TaB2 (P6/mmm), O trapped at a vacancy of Ta, O next to 2 B
functional: r²SCAN
remark: the real crystal is probably full of vacancies, unlike this ideal one
d_min(O-B): 1.44 angstrom
O distance to the closest unrelaxed B site (occupied sites only): 1.36 angstrom
distance from O to the nearest Ta vacancy: 1.4 angstrom